Simulation summary

Ca2BiSbO6 (No. 12); PBEsol; energy of formation: -2.10 eV/atom
In3O4I (No. 123); PBEsol; energy of formation: -1.19 eV/atom
Li2TlPO4 (I-42m); HSE06; energy of formation: -2.06 eV/atom
BGaAl3As5 (Imm2); PBEsol; energy of formation: -0.20 eV/atom
BeCu2Br4 (No. 121); BEEF-vdW; energy of formation: -0.73 eV/atom
LaInF6 (No. 225); PET-MAD-S 1.6 (machine-learned potential); energy of formation: -3.58 eV/atom
Cs3Na3As2 (No. 166); r2SCAN; energy of formation: -0.46 eV/atom
CaAgIn2 (No. 160); PET-OMAD-S (machine-learned potential); energy of formation: -0.29 eV/atom
ScCdAg2 (No. 99); vdW-DF2; energy of formation: -0.17 eV/atom
BaRuRhP2 (I-4m2); r2SCAN; energy of formation: -1.13 eV/atom
HgPb3Se4 (P-43m); PBEsol; energy of formation: -0.22 eV/atom
MgCu2O4 (No. 88); PBEsol; energy of formation: -1.17 eV/atom
Ca2Pd (No. 140); HSE06 (remark: doubtful: it includes the strain energy of another functional's geometry); energy of formation: -0.56 eV/atom
TiGe2O6 (No. 162); RPA@r2SCAN; energy of formation: -2.25 eV/atom
Ru6Zn4SiGe (No. 12); PBEsol; energy of formation: -0.13 eV/atom
Sr2ZrAlO6 (No. 225); rSCAN (remark: doubtful: it includes the strain energy of another functional's geometry); energy of formation: -3.27 eV/atom
In2AlGaN3P (No. 8); LDA (remark: doubtful: it includes the strain energy of another functional's geometry); energy of formation: -0.43 eV/atom
Sc2Co3PtAg2 (No. 69); r2SCAN+rVV10; energy of formation: -0.17 eV/atom
AgCuHfSe3 (No. 63); PET-OMat-S (machine-learned potential); energy of formation: -0.66 eV/atom
Ba2SbAsO7 (No. 74); r2SCAN; energy of formation: -2.11 eV/atom
K3LuBi2O8 (No. 164); LDA (remark: doubtful: it includes the strain energy of another functional's geometry); energy of formation: -1.81 eV/atom
Al5Sn (No. 65); r2SCAN; energy of formation: 0.15 eV/atom
Ag2N2C2SO (No. 6); optPBE-vdW; energy of formation: -0.08 eV/atom
SnSi9 (No. 160); rev-vdW-DF2 (remark: doubtful: it includes the strain energy of another functional's geometry); energy of formation: 0.07 eV/atom
SrCa3O8 (P2); r2SCAN; energy of formation: -2.13 eV/atom
Ta4Ti2C3 (No. 156); LDA; energy of formation: -0.64 eV/atom
Ag2CuTaTe4 (No. 111); vdW-DF2; energy of formation: -0.23 eV/atom
NbPS (Immm); HSE06; energy of formation: -0.97 eV/atom
KBa2SbO (P4/mmm); r2SCAN; energy of formation: -1.74 eV/atom
ScCuPb (No. 216); r2SCAN; energy of formation: -0.43 eV/atom
Sr2AuO2Br (No. 166); PBEsol; energy of formation: -2.08 eV/atom
BaLi2Te2 (No. 139); PET-OMat-S+D3(BJ) (machine-learned potential); energy of formation: -1.34 eV/atom